Within r2SCAN+rVV10, Ra₂NpS₆ (P4₂/nmc) is found to have a mh* (ab plane) of 2.1 m_e and a hole effective mass along the c axis of 4.5 m_e.